Simulation summary

According to DFT (r2SCAN), VW5Al2 (P-4m2) has an interband ε2 (3 eV) of 24 and an interband ε2 (5 eV) of 16.
According to DFT (r2SCAN), Sr2CaPt4Ge3 (P-4m2) has an interband ε2 (0.5 eV) of 72, an interband ε2 (0.75 eV) of 44, an interband ε2 (1 eV) of 33, an interband ε2 (1.25 eV) of 20, an interband ε2 (1.5 eV) of 17 and an interband ε2 (2 eV) of 7.5.